Q: What does r2SCAN+rVV10 give for adsorbed Mn cluster of size n = 3 on Pt(111) (lowest-energy structure lying parallel to the surface)?
A: The shortest Mn-Mn bond length in the cluster is 2.91 angstrom, the min. distance to a surface platinum atom is 2.50 angstrom, the net Bader charge of the cluster is 2.19 e, the Hirshfeld net spin population N↑ − N↓ of the cluster is 4.7 μB and the E<sub>adh</sub> (vs. isolated cluster at its as-adsorbed geometry, positive if bound) is 10.72 eV.

Q: What does r2SCAN+rVV10 give for Mn3 cluster adsorbed on clean TaC(100) (lowest-energy structure lying parallel to the surface) (remark: its magnetic state differs between methods)?
A: The shortest Mn-Mn bond length in the cluster is 2.74 angstrom, the min. distance to a surface carbon atom is 1.98 angstrom, the net Bader charge of the cluster is 0.86 e, the Hirshfeld net spin population N↑ − N↓ of the cluster is 13.3 μB and the E<sub>adh</sub> (vs. isolated cluster at its as-adsorbed geometry, positive if bound) is 7.09 eV.